Within r2SCAN, an O atom (bonded to 1 In, 1 Ga and 1 Zn; to 2 In, 1 Ga and 1 Zn without the defect; 2.32 Å from the defect) at interstitial H (charge -1; as a hydroxyl; nearest metals Zn at 2.5 Å, In at 2.5 Å, In at 2.7 Å, Zn at 2.7 Å and Zn at 2.8 Å) in InGaZnO4 quenched into the amorphous state at 270 K ps⁻¹ (remark: not checked against measurements; a learned potential made the glass; the structure isn't a minimum in HSE06; it may ionize in a larger cell; metals trap two of the electrons, and in HSE06 such forms are almost never as stable as charge +1; includes a lasting rearrangement of the glass; without the cell's charged background, about 0.2 eV higher per unit of positive charge; with the core hole its sign may differ) is found to have an initial-state contribution to the O 1s binding energy shift from the average over O atoms in the defect-free film of -0.15 eV and an initial-state oxygen 1s core-electron binding energy minus that of the same atom without the defect of -0.14 eV.